Calculated properties

formula, space group, method, electron effective mass m* [m0]
BiYK2S4, "P2/m, no. 10", mTASK, 0.50
Sn2PbSiO8, Cmm2, r²SCAN, 0.20
Fr2CsRbPt2H4, Amm2, r2SCAN+SOC, 0.46
TaAu3SSe3, "R3m, no. 160", r²SCAN, 0.20
ordered Mg0.8Zn0.2O, "I4/m, no. 87", PBEsol, 0.32
GaAlIn2S2Se2, "Pm, no. 6", rVV10, 0.12
PbLu2O4, Cmcm, r²SCAN, 0.45
MgSiF6, "R-3, no. 148", HLE16, 0.75